First-principles data

Q: What does CAM-B3LYP give for tetragonal ordered Sn0.5Ge0.5O2 (I-4, tetragonal)?
A: The E_onset (α = 10 μm⁻¹) is 8.117 eV, the spectral reflectance at 589 nm is 3.938 %, the refractive index at 589 nm is 1.495, the optical constant k at λ = 589 nm is 0.000, the refractive index at 193 nm is 1.627 and the optical constant k at λ = 193 nm is 0.000.

Task: estimate the HSE result for Be2ZnCd2SSe4 (Cm) (Cm order with 67% unlike pairs).
Answer: average volume per atom 21.9 A^3/atom

Task: estimate the GGA-PBEsol result for trigonal Al3ScB2N6 (P3m1, trigonal) (at 10 GPa).
Answer: calculated minimum direct band gap 2.137 eV

Task: estimate the GGA-PBEsol result for beta-tin monosulfide (+1% equibiaxial strain in (010)) (remark: doubtful: the gap is so narrow that the bands may be inverted).
Answer: CBM effective mass 0.18 m_0
When unstrained SnS (Pnma) is measured, the electron mass is 0.45 m_e (density-of-states, approximate).

Task: estimate the r²SCAN result for Fe13Ge3 (Pm-3m).
Answer: magnetic moment 2.09 μB per atom

Task: estimate the rev-vdW-DF2 result for TiSnPtSe6 (P3m1).
Answer: formation energy -0.60 eV/atom

Q: What does r²SCAN give for hexagonal GaCoSc3 (P63/mmc, hexagonal)?
A: The electronic density of states near the Fermi level (within about 0.2 eV) is 0.790 states/eV per atom.

Task: estimate the BEEF-vdW result for monoclinic MnScCl5 (C2/c, monoclinic) (magnetic configuration: parallel).
Answer: average volume per atom 28.8 A^3/atom